{"compound": "bare β-Mo2N(001)", "system": "recoil ejection of N from the surface, N recoil perpendicular to and away from the surface, outermost site, 5 N–Mo surface bonds, cell area 1.44 nm², 0 K", "method": "r2SCAN", "mean length of its N-Mo bonds to the surface before the kick [Å]": 2.17, "net Bader charge of the kicked nitrogen atom prior to recoil [e]": -1.36, "avg. Bader charge (bonded Mo neighbors, pre-kick) [e]": 0.69}